Calculated properties

| Crystal | Space group | System | Method | Remark | Result |
|---|---|---|---|---|---|
| orthorhombic (Pca2_1) Hf0.5Zr0.5O2(111) ferroelectric capacitor with Ru(0001) electrodes at zero bias | - | 6 cation planes thick, ordered alloy, hcp Ru strained to fit the film, abrupt single-domain model, polarization counted from cubic fluorite, with V in place of all the outermost cations and 1/2 O added for each outermost cation at its top interface, polarized away from the top interface | spin-polarized r²SCAN+rVV10 on geometries relaxed without spin | the same calculation in HSE06 missed its lab check; sensitive to spin | electron Schottky barrier height with polarization pointing away from the interface 2.25 eV; Schottky barrier for electrons Φ_Bn (P toward the contact) 2.09 eV; hole Schottky barrier height with polarization pointing away from the interface 2.29 eV; hole Schottky barrier height with polarization pointing toward the interface 2.45 eV |
| initially clean Si(111)-(2×2) adatom–rest-atom surface after adsorption of 3.9 Cl atoms per nm² | - | reaction 1/2 Cl2(g) → Cl(surface), cell area 1.53 nm² | RPBE//r²SCAN+rVV10 | r2SCAN+rVV10 missed its lab check on metals | mean differential reaction energy over the range from zero to this coverage -2.38 eV; average reaction energy from 2.6 per nm² to this coverage -2.25 eV |
| diffusion of tantalum in bulk ruthenium | - | - | r²SCAN | this method missed its lab check | energy of Ta in the substitutional position above its ground-state configuration there 0.00 eV; energy difference between the substitutional Ta–vacancy pair on Ru sites and the most stable state of Ta there 2.72 eV |
| 4H-SiC | P63mc | P on C's site next to interstitial H, on the quasi-cubic site of C, net spin 1 μB at charge +1 and 0 μB at charge 0, in a metastable form at charge +1 | r²SCAN | one charge is never the lowest (negative U) | configuration-coordinate difference ΔQ between the q = +1 and q = 0 equilibrium geometries 0.86 amu^½ Å; largest shift in atomic position between the relaxed +1 and 0 charge states 0.13 Å |
| HfZrO4 | Pc | Sc on Hf's site next to a vacancy of O, polar orthorhombic phase, Hf and Zr in alternate (001) planes, charge +2, spin 1/2, on the O site with 2 Hf and 1 Zr at a mean 2.11 Å, about C1 symmetry, nucleus: Zr with 7 O at 2.09 to 2.22 Å, 2.17 Å from the atom with the most spin | DD-PBE0 on HSE06 geometries | - | e²qQ/h (⁹¹Zr) 13.7 MHz; spin density integrated over the atom's Voronoi cell -0.012 electrons |
| gallium(III) arsenide | F-43m, cubic | Ga-site Ge at the Ga core of the 90° Lomer dislocation, Burgers vector 1/2⟨110⟩, line along ⟨110⟩, glide plane (001), core structure: 5/7 ring, one defect per 16.0 Å of line | dielectric-dependent r²SCAN hybrid on r²SCAN geometries | the same calculation in r2SCAN missed its lab check in Si; includes the potential of a charged line, which depends on the cell; the crystal between the cell's cores is strongly sheared | dislocation binding energy of the defect with charge +1, positive if attractive 1.05 eV |
| the gas-phase dissociative ionization e⁻ + SnCl2(NEtMe) → SnCl2⁺ + NEtMe + 2 e⁻ | - | - | CCSD(T)//ωB97X-D3(BJ) | not checked against measurements | thermochemical threshold at 0 K 11.08 eV |
| molybdenum monocarbide | P-6m2, hexagonal | vacancy-assisted silver migration, on the Mo sublattice, in a pair with one Mo vacancy | r²SCAN | - | Q_Bader(Ag), lowest-energy state 0.36 e; m_Ag, lowest-energy state 0 μB; relaxation volume Ω_rel of the lowest-energy state 1.7 Å3; nearest silver-carbon separation in the lowest-energy state 2.22 Å |
| individual In atom on an uncovered RuAl(110) substrate | - | - | rev-vdW-DF2 | - | minimum adatom–Ru distance at the TS of the lowest-barrier hop 2.58 Å; height above the topmost atom of the clean surface at the saddle point of the lowest-barrier hop 2.57 Å; Bader charge at the transition state of the lowest-barrier hop 0.38 e; absolute Hirshfeld spin moment of the adatom at the saddle point of the easiest hop 0.00 μB |
| amorphous indium-zinc oxide (5:1 In:Zn) | - | O atom (bonded to 4 In; 3.64 Å from the defect) at interstitial H (charge -1; as a hydroxyl; nearest metals Zn at 2.6 Å, In at 2.6 Å, In at 2.7 Å, In at 2.8 Å and In at 2.8 Å) | LAK on r²SCAN geometries | such values missed their lab check; a learned potential made the glass; it may ionize in a larger cell; metals trap two of the electrons, and in HSE06 such forms are almost never as stable as charge +1; includes a lasting rearrangement of the glass | ¹⁷O quadrupole coupling constant (C_Q) -1.14 MHz |
| InN(10-10) clean surface | - | reaction SiH4(g) → SiH3* + H* (dissociative adsorption; SiH3 goes to the In atom and H to the N atom) at two top atoms that face each other across a trough (bare In and bare N), surface supercell of 1.61 nm² | transition-state theory on HSE06-D3(BJ)//r²SCAN+rVV10 | r2SCAN+rVV10 missed its lab check on barriers; a lower path may exist | log10(rate/s⁻¹) per free site from the gas at 1 Torr, 400 °C 4.2; log10(rate/s⁻¹) per free site from the gas at 1 Torr, 550 °C 4.1; log10(rate/s⁻¹) per free site from the gas at 1 Torr, 700 °C 4.0; log10 of the rate constant in s⁻¹ from the adsorbed state at 400 °C 9.7; log10 of the rate constant in s⁻¹ from the adsorbed state at 550 °C 10.2; log10 of the rate constant in s⁻¹ from the adsorbed state at 700 °C 10.6 |
| AlN(0001) slab with three F adatoms per four first-layer Al atoms | - | surface Al atom (bonded to 3 N, and to N of the adsorbate; 1.8 Å below the adsorbate-free surface's top heavy atom) beside intact adsorbed NH3, adsorbed at a surface density of 1.00 × 10¹⁴ per cm² | r²SCAN ΔSCF on r²SCAN+rVV10 geometries | its lab check passed, but had no case like this; the slab has an unscreened polarization field; the slab's own field lowers the top's lines by roughly 0.55 eV against the substrate's; a bond of the surface opens | binding energy offset of the aluminum 2p3/2 photoemission peak from the substrate's own peak 0.03 eV; Al 2p3/2 CLS in the initial-state approximation, relative to the substrate peak -0.23 eV |
| H interstitial near the Si2N2O–Si(001) interface | - | depth 1.0 Å in Si (interface 1), bonded to 1 Si in charge state +1 and to 1 Si in charge state -1 | r²SCAN | one site in one model; one charge is only metastable; includes a wider rearrangement of the stack; the same calculation in HSE06 missed its lab check | energy of the +1/0 charge transition level above the valence-band maximum of silicon 2.83 eV |
| β-gallium(III) oxide | - | substitutional phosphorus impurity at the oxygen site, O site type: 3 × Ga at mean 1.87 Å, spin polarization 1 μB at q = +2 and 0 μB at q = +1, metastable minimum used for q = +2 | r²SCAN + one-dimensional multiphonon theory with HSE06 coupling | one charge is never the lowest (negative U); other routes probably dominate; such values missed their lab check badly, and real capture can be far faster | direct MPE electron capture cross section at 300 K (initial charge +2) 4.9e-21 cm² |
| interfacial Ta at coincident Mo(110)/Ti(0001) | - | 1.05 nm² of interface per solute atom, supercell with 15:14 surface cells, rotation angle 0.4°, in-plane strains in Ti of 1.4% and -0.6% | r²SCAN | not checked against measurements; an idealized interface, with no sites tried inside the Ti; the partner has distorted | impurity segregation energy from substitutional solution in bulk molybdenum, energetically most favourable site (negative if bound) 0.11 eV |
| amorphous InGaZnO_x (In/Ga/Zn molar ratio 2/3/1) | - | O atom (neighbours Ga at 1.90 Å (which has 4 O), In at 2.11 Å (5 O), In at 2.25 Å (5 O), In at 2.29 Å (4 O); 2.61 Å from the defect) at an O vacancy with one H 3.4 Å away (charge 0; as H on metal; the missing O was bonded to 2 In and 2 Ga; the metals nearest to the vacant site are In at 2.2 Å, In at 2.3 Å, Zn at 2.4 Å, In at 2.7 Å and Ga at 3.2 Å) | r²SCAN | a learned potential made the glass; this form is never the stable one in HSE06 | integrated s spin density within the atom's PAW sphere 0.018 electrons; on-site p spin magnetisation within the PAW radius 0.048 electrons |